According to harmonic transition-state theory on optB88-vdW//rev-vdW-DF2, the reaction Rh(cod)(Cp)* → Rh(cyclo[CCHCHCHCH])(cod)* + H* on Rh(111) precovered with 5.1 O per nm² (1.57 nm² cell, cod: 1,5-cyclooctadiene) (remark: the same calculation in rev-vdW-DF2 missed its lab check on clean surfaces' barriers; the barrier may be too high, as the path starts above the reactants' lowest state; may be too fast, as any rise to the separated fragments isn't counted) has a log10 of the forward rate constant in s⁻¹ (200 °C) of 8.2, a log10 of the forward rate constant in s⁻¹ (300 °C) of 9.1 and a log10 of the forward rate constant in s⁻¹ (400 °C) of 9.7.

At the scalar-relativistic r2SCAN level, an isolated neutral Rb–Ru atom pair (energetically lowest electronic state obtained) shows a highest occupied orbital energy (0.3 Å apart) of -2.31 eV, a highest occupied orbital energy (0.35 Å apart) of -2.35 eV, a highest occupied orbital energy (0.4 Å apart) of -3.33 eV, a highest occupied orbital energy (0.45 Å apart) of -2.40 eV, a highest occupied orbital energy (0.5 Å apart) of -2.57 eV and a highest occupied orbital energy (0.6 Å apart) of -3.10 eV.